Formula & Symmetry & Case & Theory & Result \\
\hline
orthorhombic BN & Fmm2 & +3% shear strain between [100] and [010] & vdW-DF3-opt2 & E_strain 0.300 meV per atom; shear stress 0.358 GPa \\
monoclinic SrAgO2 & C2/m & +1.2% uniaxial strain along [001] & r²SCAN+D3(BJ) & E_strain 0.595 meV per atom; σ (uniaxial, tension positive) 1.051 GPa \\
zinc-blende HgSe & F-43m & -3% biaxial strain in the (111) plane & DFT (r2SCAN) & E_strain 13.49 meV per atom; average in-plane stress (σ_xx + σ_yy)/2 (tensile > 0) -2.395 GPa \\
trigonal ordered Cd0.75Hg0.25S0.5Te0.5 & P3m1 & +1% uniaxial strain along [0001] & DFT-PBEsol & E_strain 0.541 meV per atom; σ (uniaxial, tension positive) 0.595 GPa \\